Calculated properties

According to binary-encounter-Bethe (BEB) theory on Hartree-Fock orbitals with an ωB97M-V threshold, gaseous Au(OH) (name: hydroxogold) (remark: not checked against measurements; Hartree-Fock's electronic state may differ from DFT's) has an electron-impact ionization rate coefficient (Maxwellian electrons, kT = 2 eV) of 1.8e-16 m³/s, an electron-impact ionization rate coefficient (Maxwellian electrons, kT = 3 eV) of 1.5e-15 m³/s, an electron-impact ionization rate coefficient (Maxwellian electrons, kT = 5 eV) of 1e-14 m³/s and an electron-impact ionization rate coefficient (Maxwellian electrons, kT = 10 eV) of 5.3e-14 m³/s.